Simulation summary

LDA run on La1 Rh1 Sc1 Si2 (I4̄m2, no. 119), (100) surface plane, 8.3 Å film finished: work function Φ = 3.6 eV
WC run on Bi1 Co1 La3 (I4/mcm, no. 140), (100) surface plane, 7.4 Å film finished: work function Φ = 1.5 eV
r²SCAN+D3(BJ) run on C1 N3 Nb2 V2 (P3m1, no. 156), (112̄0) surface plane, 7.2 Å film (remark: doubtful) finished: work function Φ = 3.9 eV
r²SCAN run on C1 Si6 Sn3 (Imm2, no. 44), (100) surface plane, 7.8 Å film finished: work function Φ = 4.5 eV
GGA-PBEsol run on Sn1 Ti5 (Cmmm, no. 65), (100) surface plane, 8.0 Å film finished: work function Φ = 4.1 eV
GGA-PBEsol run on Au1 Bi1 Pd1 Sn1 (P3m1, no. 156), (112̄0) surface plane, 4.3 Å film finished: work function Φ = 4.0 eV
BEEF-vdW run on Co1 Ni1 Zn2 (Fm3̄m, no. 225), (110) surface plane, 6.0 Å film (remark: doubtful) finished: work function Φ = 4.8 eV
HSE run on Bi2AsSe (R-3m), (11-20) surface, 10.2 Å film (remark: doubtful) finished: work function Φ = 4.2 eV